Calculated properties

Q: What does DFT-PBE give for YPtGa3(100) (space group No. 119) (8.1 Å film) (remark: doubtful: it includes the strain energy of another functional's geometry)?
A: The surface energy is 1.05 J/m2.